DFT results

Crystal; System; Functional; Remark; C_Q(¹⁷O) [MHz]
InGaZnO4 in the amorphous phase; O atom (bonded to 1 In, 1 Ga and 1 Zn at 1.81 to 2.10 Å), undefected host, quenched structure no. 3; HSE06 on r2SCAN geometries; "such values missed their lab check; a learned potential made the glass"; 5.19